Calculated properties

[r2SCAN] LaTa2O6 in C2/m: minimum plasma frequency over polarization directions = 0.05 eV, ratio of the second-largest to the largest principal plasma energy = 0.18, solar-weighted absorptance of a planar surface = 71 %, luminous transmittance in daylight (10 nm film) = 87 %, plasmonic quality factor −ε1/ε2 at 633 nm = 0.00, 633 nm reflectivity = 19 %
[PBEsol] Ho3SnN in Pm-3m, wavelength: 633, thickness: 10: minimum plasma frequency over polarization directions = 4.27 eV, ratio of the second-largest to the largest principal plasma energy = 1, spectral width of the transparent region above the lowest plasmon frequency = 0.00 eV, 633 nm reflectivity = 45 %, plasmonic quality factor −ε1/ε2 at 633 nm = 0.00, color coordinate L* = 72